First-principles data

trigonal KRhTe2(10-10) surface in P-3m1, 14.1 Å thick | TM | VBM depth below vacuum: 3.97 eV
monoclinic ClHK2O(100) surface in P21/m, 12.1 Å thick | WC | VBM depth below vacuum: 4.19 eV
hexagonal lead sulphide(11-20) surface in P63/mmc, 8.1 Å thick | DFT-LDA | VBM depth below vacuum: 4.68 eV; vs experiment: PbS (Fm-3m): ionisation energy 5 eV (photoemission threshold)
rhombohedral bismuth trisulfide(0001) surface in R-3c, 9.3 Å thick | HSE12 | VBM depth below vacuum: 5.31 eV
tetragonal strontium selenate(001) surface in I41/a, 6.1 Å thick | HLE17 | VBM depth below vacuum: 8.98 eV
CaAs2 in Pnma, (010) surface, 9.4 Å film | r²SCAN | VBM depth below vacuum: 4.04 eV
hexagonal AcAt3(0001) surface in P63/m, 12.3 Å thick | HSE | VBM depth below vacuum: 6.10 eV
orthorhombic Cd2Se3Zn(110) surface in Cmc21, 4.1 Å thick | PBEsol+D3 | VBM depth below vacuum: 5.94 eV
GaO in Immm, (010) surface, 9.9 Å film | r²SCAN | VBM depth below vacuum: 5.52 eV
monoclinic As3GaIn4Sb2(010) surface in Cm, 4.4 Å thick | SOGGA | VBM depth below vacuum: 4.95 eV
monoclinic CaPSe3(100) surface in P21/c, 11.3 Å thick | r²SCAN | VBM depth below vacuum: 5.70 eV
trigonal F6KMnV(11-20) surface in P312, 10.9 Å thick | GGA-PBEsol | VBM depth below vacuum: 4.36 eV